Relaxed structures from a DFT study of interstitial O near the interface of amorphous Al2O3 on monolayer MoS2

They can include metastable forms and reference structures, such as a clean host or a free molecule. Learned potentials proposed many of the starting structures, and made any amorphous part.

A periodic cell (Al120H16Mo32O189S64, charge -2), relaxed in HSE06+D3(BJ):
421
Lattice="12.6898 10.9897 0 -12.6898 10.9897 0 0 0 19.6064" pbc="T T T"
S 2.857 9.283 1.516
S -3.494 3.853 1.564
S -0.314 3.852 1.561
S 2.869 3.856 1.571
S -5.069 6.618 1.557
S -1.894 6.62 1.552
S 1.278 6.606 1.577
S 4.439 6.592 1.572
S 7.598 6.614 1.568
S -9.836 9.357 1.597
S -6.658 9.366 1.574
S -3.466 9.377 1.562
S -0.287 9.364 1.621
S 5.994 9.377 1.59
S 9.173 9.373 1.577
S -11.417 12.081 1.628
S -8.245 12.09 1.577
S -5.059 12.105 1.576
S -1.861 12.115 1.595
S 7.572 12.103 1.595
S 10.771 12.099 1.584
S -6.658 14.839 1.562
S -3.48 14.852 1.573
S -0.322 14.89 1.574
S 2.869 14.91 1.594
S 6.03 14.866 1.563
S -1.921 17.621 1.572
S 1.258 17.634 1.593
S 4.449 17.621 1.578
S -0.332 20.342 1.616
S 1.36 12.097 1.704
S 4.361 12.095 1.659
Mo -1.903 2.948 3.107
Mo 1.28 2.95 3.111
Mo -3.477 5.695 3.086
Mo -0.32 5.686 3.094
Mo 2.858 5.675 3.109
Mo 6.024 5.671 3.106
Mo -8.234 8.45 3.124
Mo -1.901 8.439 3.108
Mo 1.31 8.424 3.136
Mo 4.407 8.417 3.127
Mo 7.592 8.448 3.108
Mo -5.056 8.459 3.092
Mo -9.821 11.182 3.135
Mo -6.651 11.191 3.115
Mo -3.468 11.197 3.114
Mo 5.998 11.195 3.146
Mo 9.179 11.196 3.123
Mo 12.352 11.19 3.134
Mo -8.241 13.924 3.107
Mo -5.071 13.939 3.107
Mo -1.889 13.957 3.123
Mo 1.279 14.049 3.135
Mo 4.443 14.029 3.132
Mo 7.604 13.951 3.114
Mo -3.498 16.689 3.102
Mo -0.338 16.713 3.119
Mo 2.857 16.73 3.124
Mo 6.041 16.692 3.107
Mo -1.938 19.442 3.123
Mo 1.26 19.445 3.142
Mo 2.863 10.957 3.215
Mo -0.301 11.201 3.15
S 1.26 1.123 4.648
S -3.485 3.875 4.638
S -0.306 3.866 4.626
S 2.867 3.859 4.641
S -5.053 6.623 4.615
S -1.904 6.607 4.625
S 7.601 6.612 4.628
S -6.635 9.361 4.65
S -3.478 9.362 4.641
S -5.058 12.112 4.649
S -6.661 14.837 4.647
S -3.49 14.863 4.648
S -1.936 17.614 4.649
S 1.259 6.574 4.652
S 4.445 6.572 4.653
S 2.866 9.222 4.718
S 6.015 9.348 4.669
S -9.824 9.351 4.668
S -0.322 9.352 4.662
S 9.164 9.366 4.655
S -8.234 12.103 4.654
S -1.887 12.124 4.665
S 4.404 12.144 4.666
S 7.594 12.122 4.665
S 10.768 12.121 4.656
S 1.303 12.156 4.66
S -0.318 14.899 4.66
S 2.865 14.92 4.666
S 6.044 14.882 4.668
S 1.253 17.621 4.67
S 4.462 17.616 4.659
S -0.347 20.352 4.669
O 2.925 8.923 6.212
H -10.827 10.738 6.618
H 2.446 11.153 6.693
H -4.482 6.893 6.763
H -4.4 17.88 6.771
H 8.738 12.453 6.948
H -3.934 12.553 6.934
O -1.466 3.481 7.253
O -1.374 14.524 7.346
O 2.133 2.646 7.39
H -9.596 13.316 7.359
H 3.171 13.313 7.447
O -10.565 10.942 7.519
O 2.196 13.578 7.517
O 2.132 10.942 7.574
O -1.244 6.491 7.713
O -4.31 6.934 7.718
O 0.422 8.781 7.696
O 10.48 9.135 7.713
O -2.326 9.156 7.706
O 9.269 12.507 7.744
O -4.229 17.882 7.726
O -0.479 0.658 7.822
O -3.442 12.594 7.757
O -8.079 13.086 7.809
O 4.705 13.127 7.799
O -1.099 17.544 7.77
O -0.486 11.669 7.854
O 0.641 19.891 7.927
Al -1.688 1.977 7.992
O 3.789 4.859 8.029
O 0.877 5.27 7.99
Al 2.139 9.169 7.962
Al -1.681 13.006 8.031
O -6.13 15.598 8.02
O 6.54 15.657 8.004
Al -0.859 4.792 8.145
O 5.051 10.065 8.072
Al 0.532 7.043 8.237
O 2.46 7.412 8.228
Al -2.608 7.542 8.195
Al -0.871 9.903 8.194
Al -0.745 15.846 8.214
O 3.75 15.824 8.154
O 1.005 16.331 8.163
Al -2.525 18.525 8.217
Al 1.167 1.374 8.278
Al -0.786 20.885 8.266
Al 2.149 4.147 8.368
O -8.247 9.965 8.444
Al 1.196 12.311 8.392
Al -7.527 14.657 8.395
Al 5.181 14.69 8.433
Al 0.666 18.132 8.36
O 2.616 18.604 8.368
O 5.535 7.2 8.525
Al -10.315 9.409 8.501
Al 7.033 6.125 8.606
Al -5.69 6.162 8.636
O -7.205 7.207 8.617
Al 5.331 11.7 8.581
Al 2.122 15.037 8.564
Al 3.866 6.496 8.688
Al -7.617 11.66 8.708
Al 3.844 17.447 8.801
O -5.956 12.147 9.148
O 0.363 2.783 9.247
Al 5.557 8.86 9.183
O 6.873 12.275 9.182
O 0.496 13.788 9.331
Al -7.306 8.794 9.396
Al -4.206 12.483 9.4
Al 8.621 12.549 9.451
O -2.128 1.992 9.746
O -10.5 12.173 9.718
O 1.973 9.464 9.839
O -2.076 12.98 9.778
O -1.275 4.735 9.873
O -2.731 7.224 9.897
O 0.022 7.281 9.937
O 2.131 11.989 9.899
O -1.186 15.75 9.931
O -2.67 18.206 9.918
O -0.762 10.012 9.991
O 2.574 3.921 10.067
O 0.109 18.327 10.055
O -0.746 20.993 10.06
O 9.247 11.048 10.184
O -3.479 11.059 10.162
O -7.525 14.477 10.195
O 5.247 14.508 10.228
O 2.66 14.746 10.221
O -5.233 6.29 10.337
O -5.951 9.424 10.271
O 6.811 9.353 10.285
O -10.662 9.726 10.264
O 4.806 11.489 10.34
O -5.206 17.265 10.312
O 3.69 6.289 10.467
Al 3.147 10.684 10.509
O -7.952 11.616 10.505
Al 1.597 2.595 10.616
O 4.388 8.849 10.566
O -4.765 13.645 10.628
O 3.601 17.213 10.563
Al -0.989 3.102 10.669
Al -1.331 6.328 10.702
O 8.02 13.714 10.672
Al -0.929 14.092 10.706
Al 0.421 8.82 10.766
Al -1.706 11.331 10.776
Al 10.972 11.301 10.804
Al -6.57 12.999 10.847
Al 6.23 13.048 10.839
Al 1.668 13.434 10.791
Al -1.269 17.338 10.764
O -8.19 8.654 10.911
Al -9.681 11.211 10.949
Al 0.452 19.865 10.936
Al 3.927 4.58 11.074
Al 8.123 10.146 11.121
Al -4.594 10.152 11.115
Al 3.945 15.522 11.171
Al -3.867 7.205 11.328
Al -3.844 18.19 11.321
O -0.343 1.294 11.392
O -0.311 12.288 11.417
Al 3.3 7.728 11.476
Al 5.522 10.128 11.575
Al -7.192 10.049 11.74
Al 3.293 18.611 11.657
O 0.472 3.399 11.801
Al -5.959 5.701 11.81
O -3.625 8.891 11.841
O 9.093 8.883 11.849
Al -5.962 16.704 11.785
O 6.965 11.314 11.919
O 0.479 14.381 11.89
O 1.622 8.024 11.979
O -5.757 11.251 11.993
O -2.177 3.505 12.076
O -2.61 6.196 12.06
O -10.232 12.761 12.112
Al -3.949 14.2 12.054
Al 8.772 14.239 12.124
O -2.209 14.498 12.058
O -2.589 17.207 12.097
O -0.264 5.787 12.219
O 3.673 10.386 12.23
O 1.634 18.981 12.153
O 5.203 5.09 12.296
O -0.758 8.517 12.274
O 5.218 16.062 12.342
O -0.254 16.785 12.298
O -8.912 10.455 12.428
O 2.454 12.824 12.361
O -0.74 19.527 12.37
O -2.235 10.915 12.49
O 10.459 10.907 12.524
O 2.788 4.483 12.579
O -6.928 13.366 12.599
O 5.801 13.381 12.593
O -5.095 15.396 12.647
O -5.087 4.419 12.705
O 7.632 6.893 12.736
O 2.751 15.537 12.703
O -5.058 6.888 12.757
Al 0.575 1.728 12.86
Al 0.546 12.739 12.937
Al -2.23 9.217 13.047
O 6.036 9.198 13.017
Al 0.911 4.576 13.063
Al -1.835 4.978 13.069
Al 0.339 7.274 13.051
Al 10.443 9.214 13.071
Al -1.868 15.941 13.094
O 3.89 7.325 13.166
O -6.611 9.122 13.175
O -4.018 12.885 13.187
O 8.696 12.902 13.228
Al 0.877 15.565 13.156
Al 0.315 18.255 13.168
O 3.88 18.239 13.345
Al 3.07 2.823 13.592
Al 2.93 11.145 13.592
Al -5.733 12.335 13.6
Al 6.968 12.355 13.588
O -11.461 11.154 13.683
O 1.17 11.173 13.692
Al -2.513 12.153 13.682
Al 10.198 12.156 13.701
Al 3.007 13.887 13.726
Al -6.723 14.893 13.668
Al 5.958 14.903 13.704
Al -9.723 10.942 13.846
Al 3.321 5.759 13.88
O 1.482 6.048 14.014
Al 4.721 8.663 14.004
O -0.817 1.671 14.093
O 1.353 2.991 14.111
Al -4.684 5.793 14.096
O -0.865 12.686 14.119
Al 3.245 16.726 14.061
Al -4.683 16.79 14.076
Al -7.922 8.54 14.156
O 1.41 17.018 14.194
O -0.599 4.471 14.298
O -3.153 4.859 14.292
O 1.298 14.032 14.254
O -3.19 15.823 14.304
O 4.224 3.966 14.44
O -0.658 15.467 14.358
O -3.374 8.736 14.455
O 9.313 8.765 14.465
O 4.215 15.01 14.525
O -0.735 7.249 14.604
O -9.122 12.389 14.634
O 3.578 12.432 14.644
Al -5.343 9.246 14.735
Al 7.363 9.257 14.711
O 3.484 9.765 14.73
O 6.823 11.007 14.739
O -0.769 18.255 14.694
O -1.156 9.863 14.825
O -5.89 11.005 14.777
O -5.943 13.699 14.801
O 6.739 13.702 14.815
O -6.244 16.328 14.76
O 6.45 16.334 14.808
O -9.174 9.634 14.919
O -1.133 20.865 14.894
Al -12.57 11.074 15.047
Al 0.091 11.069 15.049
O -3.068 11.537 15.19
O 9.645 11.541 15.206
O 5.849 8.405 15.337
Al -0.219 2.95 15.375
Al -0.256 13.943 15.438
O -6.809 8.361 15.482
Al -0.11 5.76 15.644
O 3.532 5.996 15.68
O -4.33 6.639 15.701
Al -2.692 7.247 15.715
Al -0.113 16.748 15.71
O -4.339 17.646 15.673
Al -2.688 18.234 15.746
O 3.498 16.977 15.849
Al -0.288 8.487 15.91
Al -2.913 4.457 16.028
O 1 9.726 16.037
Al -2.807 9.91 15.99
Al 9.875 9.921 16.018
Al -2.933 15.443 16.043
Al -0.3 19.497 15.991
O 1.024 20.722 16.088
O 0.397 1.407 16.227
O -2.015 2.933 16.23
Al 4.266 4.46 16.19
Al 2.73 9.702 16.311
O 0.344 12.374 16.256
O -2.044 13.92 16.267
Al 4.279 15.443 16.29
O -1.818 5.791 16.375
O -4.59 9.73 16.398
O 8.085 9.735 16.392
Al -8.758 12.539 16.377
Al 3.92 12.538 16.381
O -1.848 16.775 16.419
O 0.539 4.244 16.459
O 0.826 7.107 16.538
Al -9.959 9.651 16.494
O 0.501 15.227 16.547
Al -5.745 16.604 16.534
Al -5.718 5.611 16.578
Al -5.767 11.121 16.609
Al 6.912 11.127 16.586
Al 6.878 13.849 16.573
Al -5.818 13.853 16.562
O 0.801 18.118 16.649
O -1.915 8.464 16.712
Al -2.989 12.483 16.667
Al 9.704 12.504 16.667
O 3.21 3.126 16.768
O -4.482 4.228 16.773
O -7.105 12.413 16.849
O 5.582 12.418 16.841
O 3.21 14.121 16.828
O -4.512 15.232 16.774
O -1.946 19.467 16.759
Al 2.518 6.758 16.965
Al 5.398 8.213 17.026
O -6.94 15.192 16.997
O 3.489 8.296 17.107
O 2.841 11.299 17.147
O -4.683 12.535 17.119
O 8.009 12.532 17.11
O 5.781 15.19 17.055
Al 2.474 17.723 17.133
Al -7.262 8.187 17.168
O -9.835 11.315 17.196
O -9.203 8.263 17.307
O -2.276 11.074 17.448
O 6.146 6.796 17.535
O 10.398 11.102 17.479
Al 1.853 3.963 17.569
O -6.494 6.767 17.64
O 5.777 9.9 17.584
Al 1.819 14.914 17.649
O -6.885 9.898 17.663
Al -11.475 11.925 17.687
Al 1.197 11.866 17.684
H -1.474 10.934 17.989
H 11.207 10.972 18.009
O 2.561 5.433 18.065
O 2.474 16.387 18.216
H 5.241 10.33 18.252
H -7.375 10.338 18.359
O 1.372 2.528 18.545
O 0.158 10.812 18.53
O -12.53 10.891 18.543
O 1.363 13.436 18.567
H 0.287 10.318 19.339
H 0.278 21.368 19.341
H 0.898 2.619 19.379
H 1.276 13.371 19.528
